DFT results

Task: estimate the PET-OMat-S (machine-learned potential) result for Nb5P6 in P63/mcm.
Answer: VRH shear modulus G 54.35 GPa, E_Hill 140.9 GPa, C11 172.4 GPa, C12 79.32 GPa, C13 92.12 GPa and C33 168.2 GPa

Task: estimate the DFT (PBEsol) result for Sn2CdSeTe2 in P3m1.
Answer: VRH shear modulus G 20.97 GPa, E_Hill 55.54 GPa, C11 81.53 GPa, C12 35.58 GPa, C13 43.06 GPa and C33 68.36 GPa

Q: What does MACE-MPA-0+D3(BJ) (machine-learned potential) give for GaInTe2 in P-6m2?
A: The VRH shear modulus G is 11.98 GPa, the E_Hill is 30.48 GPa, the C11 is 54.13 GPa, the C12 is 21.34 GPa, the C13 is 8.16 GPa and the C33 is 30.24 GPa.

Task: estimate the PET-OMAD-S (machine-learned potential) result for VTi3C2N2 in R-3m.
Answer: VRH shear modulus G 172.7 GPa, E_Hill 428.0 GPa, C11 493.6 GPa, C12 147.8 GPa, C13 180.3 GPa and C33 459.7 GPa

Task: estimate the MACE-MPA-0 (machine-learned potential) result for Sn2InCu3Ag2 in Pm.
Answer: VRH shear modulus G 10.81 GPa and E_Hill 30.59 GPa

Q: What does PBE+D3(BJ) give for B2NP in P-6m2?
A: The VRH shear modulus G is 43.45 GPa, the E_Hill is 112.2 GPa, the C11 is 443.0 GPa, the C12 is 233.2 GPa, the C13 is -3.08 GPa and the C33 is 29.69 GPa.

Task: estimate the rVV10 result for GeBi2In2Te7 in P-3m1.
Answer: VRH shear modulus G 13.83 GPa, E_Hill 36.57 GPa, C11 62.01 GPa, C12 26.59 GPa, C13 23.76 GPa and C33 42.49 GPa

Q: What does DFT (LDA) give for wurtzite GaN in P63mc (on the lattice of AlN)?
A: The VRH shear modulus G is 108.6 GPa, the E_Hill is 290.7 GPa, the C11 is 456.8 GPa, the C12 is 241.3 GPa and the C13 is 202.5 GPa.
Experimentally, unstrained GaN (P63mc) has a shear modulus of 118 GPa, a Young's modulus of 294 GPa and a C11 of 390 GPa (298 K). Experimentally, unstrained GaN (wurtzite, P63mc) has a C12 of 145 GPa and a C13 of 110 GPa (298 K).

Task: estimate the SevenNet-0 (machine-learned potential) result for NiPd in Pm-3m (at 1.5 GPa).
Answer: VRH shear modulus G 46.55 GPa, E_Hill 129.6 GPa, C11 221.4 GPa, C12 189.2 GPa, C44 91.46 GPa and Poisson's ratio (Hill) 0.392

Q: What does DFT (r2SCAN) give for chalcopyrite InAgTe2?
A: The VRH shear modulus G is 14.30 GPa, the E_Hill is 38.71 GPa, the C11 is 56.72 GPa, the C12 is 39.11 GPa and the C13 is 38.10 GPa.

Task: estimate the DFT (PBE) result for Ru4GeSi3 in R3.
Answer: VRH shear modulus G 95.22 GPa, E_Hill 246.1 GPa, C11 345.3 GPa, C12 136.0 GPa and C13 112.8 GPa

Q: What does PET-OMAD-S (machine-learned potential) give for Cs3BiSbBr9 in P3m1?
A: The VRH shear modulus G is 5.72 GPa, the E_Hill is 14.66 GPa, the C11 is 17.34 GPa, the C12 is 7.52 GPa, the C13 is 7.31 GPa and the C33 is 21.72 GPa.

Q: What does PET-OMAD-S (machine-learned potential) give for Ta5ZrC6 in P2/m?
A: The VRH shear modulus G is 157.8 GPa and the E_Hill is 401.1 GPa.

Task: estimate the DFT (PBEsol) result for Cu2HOI in Pnma.
Answer: VRH shear modulus G 11.69 GPa, E_Hill 31.24 GPa, Poisson's ratio (Hill) 0.337, polycrystalline longitudinal sound velocity 3.009 km/s and polycrystalline transverse sound velocity 1.493 km/s

Q: What does PET-MAD-S 1.6 (machine-learned potential) give for In4PAs2Sb in Pm?
A: The VRH shear modulus G is 24.48 GPa, the E_Hill is 63.84 GPa, the Poisson's ratio (Hill) is 0.304, the calculated Vickers hardness (empirical relation) is 3.697 GPa, the polycrystalline longitudinal sound velocity is 4.004 km/s and the polycrystalline transverse sound velocity is 2.126 km/s.

Task: estimate the PET-OMat-S (machine-learned potential) result for Zn5HgS6 in Pm.
Answer: VRH shear modulus G 29.81 GPa, E_Hill 77.58 GPa, Poisson's ratio (Hill) 0.301, polycrystalline longitudinal sound velocity 4.724 km/s, polycrystalline transverse sound velocity 2.519 km/s and ΘD (elastic) 302.7 K

Task: estimate the LAK result for NbBi in I41md (remark: doubtful).
Answer: VRH shear modulus G 35.37 GPa, E_Hill 94.80 GPa, C11 151.2 GPa, C12 96.18 GPa, C13 67.58 GPa and C33 132.5 GPa

Task: estimate the DFT (PBEsol) result for Pb4SeSTe2 in P2/m.
Answer: VRH shear modulus G 28.68 GPa, E_Hill 72.29 GPa, Poisson's ratio (Hill) 0.260, polycrystalline longitudinal sound velocity 3.275 km/s and polycrystalline transverse sound velocity 1.865 km/s

Task: estimate the PET-OMat-S (machine-learned potential) result for Ga2In3P5 in R3m.
Answer: VRH shear modulus G 35.73 GPa, E_Hill 90.28 GPa, C11 115.1 GPa, C12 39.14 GPa, C13 32.74 GPa and C33 133.3 GPa

Q: What does DFT (r2SCAN) give for Ca3SiS in Imma?
A: The VRH shear modulus G is 17.97 GPa, the E_Hill is 47.05 GPa, the Poisson's ratio (Hill) is 0.309, the polycrystalline longitudinal sound velocity is 5.544 km/s and the polycrystalline transverse sound velocity is 2.917 km/s.

Task: estimate the SevenNet-0 (machine-learned potential) result for K2Al2SO3 in R-3m.
Answer: VRH shear modulus G 24.90 GPa, E_Hill 66.17 GPa, C11 137.2 GPa, C12 57.26 GPa, C13 27.07 GPa and C33 98.73 GPa

Q: What does DFT (PBEsol) give for InY2AlN4 in P3m1?
A: The VRH shear modulus G is 38.40 GPa, the E_Hill is 104.8 GPa, the C11 is 188.7 GPa, the C12 is 106.0 GPa and the C13 is 105.9 GPa.

Task: estimate the EAM (force field) result for Pt3Pd in R-3m.
Answer: VRH shear modulus G 63.44 GPa, E_Hill 176.6 GPa, C11 373.8 GPa, C12 233.7 GPa, C13 218.5 GPa and C33 366.9 GPa

Q: What does DFT (PBEsol) give for BaSrTi2O6 in Fm-3m?
A: The VRH shear modulus G is 117.3 GPa, the E_Hill is 290.1 GPa, the C11 is 333.9 GPa, the C12 is 107.7 GPa and the C44 is 120.2 GPa.